Calculated properties

At the r2SCAN level, GaNi2Mg3 (Fd-3m) shows a density of states within about 0.4 eV of the Fermi energy of 0.442 states/eV per atom.
At the WC level, Nb6TaHf (Amm2) shows a density of states within about 0.4 eV of the Fermi energy of 1.388 states/eV per atom.
According to HSE06, a neutral Cu-on-Zn antisite defect (Cu_{Zn}) in GaZnCu2Te4 (I-42m) (32-site supercell) has a density of states within about 0.4 eV of the Fermi energy of 0.405 states/eV per atom.
At the HSE12s level, neutral interstitial Ba (Ba_{i}) in Sn3SrBa4O12 (Im-3m) (40-site supercell) shows a density of states within about 0.4 eV of the Fermi energy of 0.506 states/eV per atom.
According to HISS, the neutral H interstitial (H_{i}) in Ta3Si2 (P4/mbm) (30-site supercell) has a density of states within about 0.4 eV of the Fermi energy of 0.384 states/eV per atom.
According to r2SCAN, Cd substituting for Zn (14-fold site) in Pd4Zn2GaSn (P4/mmm) (1 in 8) has a density of states within about 0.4 eV of the Fermi energy of 0.347 states/eV per atom.
At the HSE06 level, Mg substituting for Nb in NbO (Pm-3m) (1 in 12) shows a density of states within about 0.4 eV of the Fermi energy of 0.228 states/eV per atom.
According to r²SCAN+SOC, W2Si (Fddd) has a density of states within about 0.4 eV of the Fermi energy of 0.471 states/eV per atom.
At the PBEsol level, Cu3Ag (P4/mmm) shows a density of states within about 0.4 eV of the Fermi energy of 0.290 states/eV per atom.
According to BEEF-vdW, Ga2CuAuAg (Fmm2) has a density of states within about 0.4 eV of the Fermi energy of 0.296 states/eV per atom.
According to HISS, a neutral Zn-on-Ir antisite defect (Zn_{Ir}) in Zn3AuIr2 (Cmmm) (24-site supercell) has a density of states within about 0.4 eV of the Fermi energy of 0.184 states/eV per atom.
According to PBEsol, a Co-for-Ru substitution (Co_{Ru}) in Al6Ru (Cmcm) (site fraction 1/4) has a density of states within about 0.4 eV of the Fermi energy of 0.313 states/eV per atom.
According to HSE06, InAu6Sb (P-6m2) has a density of states within about 0.4 eV of the Fermi energy of 0.273 states/eV per atom.
At the PBEsol level, ZrWGe (Pnma) shows a density of states within about 0.4 eV of the Fermi energy of 0.419 states/eV per atom, a Hill-averaged shear modulus GH of 101.3 GPa, an aggregate Young's modulus Y (VRH) of 258.6 GPa, a Hill-averaged Poisson ratio of 0.276, a longitudinal sound velocity vl (polycrystalline) of 5.394 km s⁻¹ and a transverse wave speed cT in a polycrystalline solid of 3.002 km s⁻¹.
At the BEEF-vdW level, a Sn-for-As substitution (Sn_{As}) in ZnCa2NAs (P4/mmm) (site fraction 1/6) shows a density of states within about 0.4 eV of the Fermi energy of 0.132 states/eV per atom.
According to PBEsol, Ag2Sr3 (R-3) has a density of states within about 0.4 eV of the Fermi energy of 0.738 states/eV per atom.